DFT results

When IrNb$_3$S$_8$ (space group C2/c) is calculated with r²SCAN+rVV10, the C11 is 161 GPa, the C12 is 35.1 GPa, the C13 is 18.8 GPa, the C22 is 158 GPa, the C23 is 16.9 GPa and the C33 is 41.4 GPa.
We ran r²SCAN+rVV10 on La$_3$SnS$_2$ (space group Immm) and found that its C44 is 20.3 GPa, its C55 is 73.6 GPa and its C66 is 26.6 GPa.
When Ca2Bi2O5 (space group P-1) is calculated with r2SCAN, the C11 is 107 GPa, the C12 is 24.7 GPa, the C13 is 28.5 GPa, the C22 is 69.4 GPa, the C23 is 35.9 GPa and the C33 is 99.6 GPa.
When Ca$_6$Mg$_5$Al$_2$Si$_{11}$O$_{36}$ (space group P1) is calculated with r2SCAN, the C45 is -11.8 GPa, the C46 is -2.8 GPa and the C56 is -2.2 GPa.
When NbNiAl (space group Imma) is calculated with r2SCAN, the C44 is 123 GPa, the C55 is 98.8 GPa and the C66 is 119 GPa.
We ran r2SCAN on Ag$_2$Pd$_{14}$Te$_9$ (space group I4/m) and found that its C11 is 152 GPa, its C12 is 84.5 GPa, its C13 is 80.7 GPa, its C33 is 139 GPa, its C44 is 38.2 GPa and its C66 is 33.3 GPa.
We ran r2SCAN on PdZrF$_6$ (space group P$\bar{3}$1c) and found that its C11 is 44.6 GPa, its C12 is 16.3 GPa, its C13 is 29.8 GPa, its C33 is 73.0 GPa, its C44 is 38.2 GPa and its C15 is -5.4 GPa.
We ran r²SCAN+U on ScV2O6 (space group Cm) and found that its C46 is 4.1 GPa.